Computed values

DFT (r2SCAN) gives ZrPd9Sn2 (space group P4/mmm) a mean Bader basin volume (Zr) of 12.3 Å³, a mean Bader basin volume (Pd) of 16.5 Å³ and a mean Bader basin volume (Sn) of 15.7 Å³.